Simulation summary

crystal	space group	system	method	remark	result
MgZnO2	Pmc21	interstitial Mo, an ordered alloy	DFT-HSE06	a lower state may be missing; the guest may have taken a host atom's site; a charge may not be stable; this method missed its lab check on levels	zero phonon line (electron capture at charge +4) 1.94 eV; relaxation energy (electron capture at charge +4) 1.65 eV
BClI₂ + HI → BI₃ + HCl (gas-phase protonolysis)	-	-	ωB97M-V//ωB97X-D3(BJ)	this method missed its lab check on activation energies	activation enthalpy at 298 K (from separated reactants, singlet path) 104.2 kJ/mol
tetragonal SrTiO₃	-	Ag-for-Ti substitution, charge -2, spin 1/2, about Ci symmetry, nucleus: O with 2 Ti at 1.88 to 2.01 Å and 2 Sr at 2.57 to 2.65 Å, 5.9 Å from the atom with the most spin, mean of 2 alike	r2SCAN on HSE06 geometries	some of the distortion may be the host's own; in a test radical the isotropic part was over 25% off the all-electron value	isotropic ¹⁷O hyperfine coupling a -3.00 MHz; axial ¹⁷O hyperfine coupling b (A∥ = a + 2b) -0.87 MHz
clean β-Si₃N₄(0001) surface	-	I atom (bonded to Si of the surface) of reacted SiH2I2 (split into H2ISi (on N and Si) and I (on Si)), coverage = 0.67/nm2	r2SCAN ΔSCF on r2SCAN+rVV10 geometries	not checked against measurements; the surface is metastable, as it has a lower form; other products may be lower	core-level I 3d5/2 binding-energy shift (relative to I bonded to Si in gaseous SiH2I2) -1.22 eV; initial-state part of the I 3d5/2 shift (relative to I bonded to Si in gaseous SiH2I2) -0.01 eV; final-state (screening) part of the I 3d5/2 shift (relative to I bonded to Si in gaseous SiH2I2) -1.21 eV
vacuum-separated ZrO₂ (1̄11) slab containing 6 cation layers and constructed from the monoclinic structure (space group P21/c)	-	2×1 cell, bare, 2 La on Zr sites and 1 O vacancy per 89 Å² cell, dopants in the outermost cation layer	r2SCAN+rVV10	not checked against measurements	solution energy (taking up hexagonal La2O3 and giving off monoclinic ZrO2) -0.668 eV per La; change on doping in the vacuum-level step (face near the dopants minus far face) -0.75 eV
Ga-Zn-O in the amorphous phase (Ga:Zn at. ratio 5:1)	-	O atom (bonded to 3 Ga; 2.81 Å from the defect) at an O vacancy (charge +2; the missing O was bonded to 3 Ga; nearest metals Ga at 1.9 Å, Ga at 2.2 Å, Ga at 2.3 Å, Ga at 3.0 Å and Ga at 3.5 Å)	DFT-r2SCAN	not checked against measurements; a learned potential made the glass; without the cell's charged background, about 0.2 eV higher per unit of positive charge; with the core hole its sign may differ	initial-state O 1s binding-energy shift (relative to its element's mean in the defect-free film) -0.49 eV; initial-state O 1s binding-energy shift (relative to the same atom without the defect) 0.00 eV
interstitial H near the Al₂O₃/Ge(001) interface	-	2.2 Å into the Ge from interface 2, the lower (001) face of Ge against Al2O3, bonded to 1 O at charge +1, bonded to 1 Ge at charge -1	DFT-HSE06	one site in one model; one charge is only metastable; its depth differs with its charge; this method missed its lab check	transition level above valence band of Ge (+1/0) 1.68 eV; transition level below conduction band of Ge (+1/0) -1.01 eV; transition level above valence band of amorphous Al2O3 (+1/0) 3.93 eV; transition level below conduction band of amorphous Al2O3 (+1/0) 1.50 eV; transition level above valence band of Ge (+1/-1) 0.97 eV; transition level below conduction band of Ge (+1/-1) -0.30 eV
amorphous SiO2 with 4.1 OH per nm²	-	band of the O-H stretch of hydrogen-bonded OH bonded to Si (the 2nd highest in wavenumber of 3 such; one mode per cell) at the reacting site after the step O-H* + SiMe3(NEt2) → O-SiMe2(NEt2)* + CH4, 1.5 nm² cell	r2SCAN+rVV10	such values missed their lab check in r2SCAN+rVV10; one small patch, and a learned potential made the glass; the product may have lower forms; rough for a hydrogen-bonded group	anharmonic wavenumber (Morse estimate) 3116 cm-1
added Ir atom in a-Nb₂O₅	-	E_F = (E_VBM + E_CBM)/2	r2SCAN+rVV10 on r2SCAN geometries	not checked against measurements; a learned potential made the glass	most stable charge state 3 e
F-43m InSb containing 9.0×10²⁰ cm⁻³ of C_Sb defects (6.25% of Sb sites)	-	periodically repeated neutral impurity, at the pure host's r2SCAN+rVV10 lattice constants, SOC not included	TASK on r2SCAN geometries	the same calculation in HSE06 missed its lab check	rise of the absorption edge 0.205 eV; optical effective mass of the holes 0.412 m_e; unscreened plasma energy 1.74 eV
cubic ZnS	-	Li interstitial	r2SCAN with HSE06 band edges + a hydrogenic model with r2SCAN's band mass	a lower state may be missing; the host's gap may be too narrow	transition level above valence band (+1/0) 3.34 eV; transition level below conduction band (+1/0) 0.04 eV
the reaction Ni(iPr-dad)2* → Ni(CH3CH(CH3)NCHCHNC(CH3)CH3)(iPr-dad)* + H* on Ni/Si-terminated NiSi(111) precovered with 2.6 H per nm²	-	1.54 nm² cell, iPr-dad: 1,4-diisopropyl-1,4-diazabutadiene	rev-vdW-DF2	this method missed its lab check on clean surfaces' barriers	activation barrier from the adsorbed reactant 0.45 eV
transition state in the aqueous oxidation of the Ge-Ge bond of GeH(GeH3)2-GeH3 (a cluster model of germanium) by peracetic acid	-	3 further explicit waters, etchant at 1 mol/L, one-step oxidation; at this point: 2 Ge-O bonds form, Ge-Ge breaks, O-O breaks and H transfer	ωB97M-V/SMD//B3LYP-D4	probably too high, as this functional overestimates saddles with a long O-O bond	Ge-Ge Wiberg bond order (bond to the leaving group) 0.73; intrinsic atomic orbital charge on the central Ge 0.11 e; intrinsic atomic orbital charge on the leaving Ge 0.37 e; Ge-O Wiberg bond order (forming bond) 0.22
baddeleyite-type HfO₂	-	Sr-for-Hf substitution next to a Li interstitial, charge 0, spin 1/2, about C1 symmetry, nucleus: O with 3 Hf at 2.03 to 2.13 Å, 2.77 Å from the atom with the most spin	DFT-HSE06	this charge is never the stable one; the sign means little, as η is near 1	quadrupole coupling eQVzz/h of ¹⁷O -0.72 MHz; field-gradient asymmetry η 0.93
GaN(101̄0) with all top-layer Ga and N atoms singly terminated by NH₂ and H, respectively	-	etch step *Ga + *NH + HF(g) + NH3(g) → *Ga-F + *NH-H + NH3(g) (HF splitting its H-F bond over Ga and NH, with NH3 as the proton's relay), simulation box with 0.99 nm² in-plane area	HSE06-D3(BJ)//r2SCAN+rVV10	not checked against measurements; other bonds change too	reaction energy (from the separated reactants to the separated products) 0.07 eV; reaction energy (from the separated reactants to the adsorbed products, before desorption) -0.72 eV; desorption energy of the gaseous product 0.79 eV
cleavage of AlBr₂I* into AlBr₂* + I* on a D0₂₃ ZrAl₃(110) slab terminated by Al	-	-	optB88-vdW//rev-vdW-DF2	the same calculation in rev-vdW-DF2 missed its lab check; the saddle is mainly another motion than the bond's breaking	activation barrier from the adsorbed reactant 0.04 eV; energy of the transition state relative to the gas-phase reactant -2.39 eV
aq. H₂O₂ oxidation of SiH₃-SnH₃ (Si-Sn bond, SiGeSn cluster model)	-	3 further explicit waters, etchant at 1 mol/L, a second alternative to the lowest path found, multistep oxidation	LC-ωPBE-D3(BJ)/SMD//B3LYP-D4	this method missed its lab check	Gibbs energy barrier at 25 °C (largest rise from the reactants or any minimum reached first) 151.8 kJ/mol
CdS	P63mc	wurtzite structure, in shear on (0001) along [2-1-10], other stresses relaxed	DFT-r2SCAN	-	true shear stress (at 21% shear strain) 2.50 GPa; true shear stress (at 24.5% shear strain) 2.67 GPa; true shear stress (at 28% shear strain) 2.71 GPa; true shear stress (at 29.8% shear strain) 2.67 GPa; true shear stress (at 31.5% shear strain) 2.57 GPa
β-SiC	-	Ti-for-C substitution, charge state +2, Ti relaxed off-center, resembling an interstitial–vacancy pair	PBEsol (partly with r2SCAN force constants) + T-matrix	not checked against measurements; the defect's scattering is probably a little low; a charged defect's resonance can depend on the cell's size; from a small supercell, whose images affect the defect strongly	lowest resonant phonon-scattering frequency (sharp or broad, from the scattering phase shifts) 5.2 THz
gaseous BrF2	-	name: bromine difluoride	binary-encounter-Bethe (BEB) theory on G0W0 levels//ωB97X-D3(BJ)	not checked against measurements	electron energy at the peak of the ionization cross section 97 eV
monoclinic ZrO2	P21/c	Ga on Zr's site next to N on O's site, charge +4, at a 3-fold site of O, C1 symmetry, local vibrational mode: the 3rd highest of 3	HSE06 at r2SCAN's lattice	its lab check passed, but had no case like this; the structure may be metastable in r2SCAN; may lie within the host's longitudinal optical band	harmonic wavenumber 864 cm-1
amorphous In-Ga-Zn oxide (In:Ga:Zn = 2:3:1)	-	O atom (bonded to 1 In and 2 Ga; 3.02 Å from the defect) at an O vacancy holding two H (charge +2; as one H on metal and a hydroxyl; the missing O was bonded to 2 In and 2 Ga; nearest metals Ga at 1.9 Å, Ga at 2.4 Å, In at 2.5 Å, In at 3.0 Å and In at 3.4 Å)	DFT-r2SCAN	such values missed their lab check; a learned potential made the glass	quadrupole coupling C_Q of ¹⁷O 4.05 MHz; field-gradient asymmetry η 0.34
In₂O₃ with an amorphous structure	-	O atom (bonded to 3 In; 2.83 Å from the defect) at interstitial H (charge -1; as a hydroxyl; nearest metals In at 2.5 Å, In at 2.6 Å, In at 2.8 Å, In at 2.9 Å and In at 3.0 Å)	DFT-r2SCAN	not checked against measurements; a learned potential made the glass; it may ionize in a larger cell; metals trap two of the electrons, and in HSE06 such forms are almost never as stable as charge +1; includes a lasting rearrangement of the glass; without the cell's charged background, about 0.2 eV higher per unit of positive charge; with the core hole its sign may differ	initial-state O 1s binding-energy shift (relative to its element's mean in the defect-free film) 0.19 eV; initial-state O 1s binding-energy shift (relative to the same atom without the defect) -0.02 eV
In-Ga-O in the amorphous phase (In:Ga at. ratio 2:1)	-	O atom (bonded to 3 In at 2.04 to 2.09 Å), pristine structure from quench run 8	DFT-r2SCAN	such values missed their lab check; a learned potential made the glass	quadrupole coupling C_Q of ¹⁷O 5.26 MHz; field-gradient asymmetry η 0.49